platinum ditelluride (PtTe2) (space group No. 164) (+1% (10-10) biaxial strain) was studied in PBE+D3(BJ), where its D(E) averaged from about 0.2 eV below to about 0.2 eV above E_F equals 0.436 states/eV per atom, its strain energy equals 1.764 meV per atom and its average in-plane normal stress (+ tensile, − compressive) equals 1.204 GPa.

MoN2Ru (space group No. 156) (under 5 GPa) was studied in r²SCAN, where its D(E) averaged from about 0.2 eV below to about 0.2 eV above E_F equals 0.592 states/eV per atom.

Ba2O6SnTa (space group No. 123) was studied in r²SCAN, where its D(E) averaged from about 0.2 eV below to about 0.2 eV above E_F equals 0.060 states/eV per atom.

Ti3VC2N2 (space group R3m) was studied in PBEsol, where its D(E) averaged from about 0.2 eV below to about 0.2 eV above E_F equals 0.402 states/eV per atom.

Within rSCAN, ordered Zr1.5Ti1.5Hg (space group No. 155) (-1% (10-10) biaxial strain) is found to have a D(E) averaged from about 0.2 eV below to about 0.2 eV above E_F of 0.665 states/eV per atom.

Within PBE, CoNiO2 (space group No. 166) (+2.4% (11-20) biaxial strain) is found to have a D(E) averaged from about 0.2 eV below to about 0.2 eV above E_F of 0.647 states/eV per atom, a Fermi velocity averaged over the Fermi surface of 1.264 10⁵ m/s, a near-E_F spin polarization of -99.79 %, a largest local magnetic moment (spin contribution) of 2.381 μB, a strain energy of 8.289 meV per atom and an average in-plane normal stress (+ tensile, − compressive) of 6.234 GPa.

Within LDA, S5Ta2 (space group No. 10) (under 3 GPa) is found to have a D(E) averaged from about 0.2 eV below to about 0.2 eV above E_F of 0.540 states/eV per atom.

ordered Ti0.5Hf0.5Si2 (space group No. 22) was studied in PBE, where its D(E) averaged from about 0.2 eV below to about 0.2 eV above E_F equals 0.337 states/eV per atom.

delta-Al3Ni2 (space group No. 164) was studied in PBEsol, where its D(E) averaged from about 0.2 eV below to about 0.2 eV above E_F equals 0.267 states/eV per atom.

Within PBEsol, FeNiPt2 (space group No. 187) (remark: doubtful) is found to have a D(E) averaged from about 0.2 eV below to about 0.2 eV above E_F of 1.067 states/eV per atom.

Within PBE+D3(BJ), copper zinc silicon selenide (Cu2ZnSiSe4) (space group No. 164) (remark: doubtful) is found to have a D(E) averaged from about 0.2 eV below to about 0.2 eV above E_F of 0.446 states/eV per atom.

CoAgSi2 (space group Pmc21) (-3% biaxial strain in the (100) plane, other dimensions held) was studied in LDA, where its D(E) averaged from about 0.2 eV below to about 0.2 eV above E_F equals 0.332 states/eV per atom.

nickel(II) selenide (NiSe) (space group No. 131) (-1.5% uniaxial deformation along [001]) was studied in r²SCAN (remark: doubtful: the average over energy may be far from the value at the Fermi level itself, and can even change the other way), where its D(E) averaged from about 0.2 eV below to about 0.2 eV above E_F equals 0.346 states/eV per atom.

Within PBE, half-Heusler LuPtBi (space group F-43m) (remark: doubtful) is found to have a D(E) averaged from about 0.2 eV below to about 0.2 eV above E_F of 0.056 states/eV per atom.

CoAg2Cu (space group Pmm2) was studied in MS2, where its D(E) averaged from about 0.2 eV below to about 0.2 eV above E_F equals 0.357 states/eV per atom, its Fermi velocity averaged over the Fermi surface equals 6.154 10⁵ m/s, its near-E_F spin polarization equals -23.77 % and its largest local magnetic moment (spin contribution) equals 2.015 μB.

SnTe2Zn (space group No. 8) was studied in optB86b-vdW, where its D(E) averaged from about 0.2 eV below to about 0.2 eV above E_F equals 0.237 states/eV per atom and its Fermi velocity averaged over the Fermi surface equals 7.736 10⁵ m/s.

ThCr2Si2-type As2BaRu2 (-1.5% (001) biaxial strain) was studied in PBEsol, where its D(E) averaged from about 0.2 eV below to about 0.2 eV above E_F equals 0.409 states/eV per atom.

Within PBEsol, P2Ru3W3 (space group No. 6) is found to have a D(E) averaged from about 0.2 eV below to about 0.2 eV above E_F of 0.702 states/eV per atom.

LiMg7 (space group No. 187) ((0001) biaxial strain, ε_∥ = +1%, ε_⊥ = 0) was studied in PBEsol, where its D(E) averaged from about 0.2 eV below to about 0.2 eV above E_F equals 0.390 states/eV per atom, its strain energy equals 1.130 meV per atom and its average in-plane normal stress (+ tensile, − compressive) equals 0.832 GPa.

Within r²SCAN, Co2NiSi6 (space group No. 139) (-1% uniaxial deformation along [100]) is found to have a D(E) averaged from about 0.2 eV below to about 0.2 eV above E_F of 0.230 states/eV per atom, a strain energy of 0.948 meV per atom and a σ_uniaxial (tensile > 0) of -2.339 GPa.

GeMoSi (space group No. 107) (+0.75% uniaxial deformation along [001]) was studied in PBEsol, where its D(E) averaged from about 0.2 eV below to about 0.2 eV above E_F equals 0.141 states/eV per atom, its strain energy equals 0.932 meV per atom and its σ_uniaxial (tensile > 0) equals 2.848 GPa.

Al4NiPtRu2 (space group No. 123) was studied in revTPSS, where its D(E) averaged from about 0.2 eV below to about 0.2 eV above E_F equals 0.271 states/eV per atom.

1T-rhodium ditelluride (-2.4% (0001) biaxial strain) was studied in PBEsol, where its D(E) averaged from about 0.2 eV below to about 0.2 eV above E_F equals 0.500 states/eV per atom, its Fermi velocity averaged over the Fermi surface equals 6.683 10⁵ m/s, its strain energy equals 12.15 meV per atom and its average in-plane normal stress (+ tensile, − compressive) equals -3.584 GPa.

Within r2SCAN+rVV10, INbP (space group No. 187) (+1% (0001) biaxial strain) is found to have a D(E) averaged from about 0.2 eV below to about 0.2 eV above E_F of 0.972 states/eV per atom.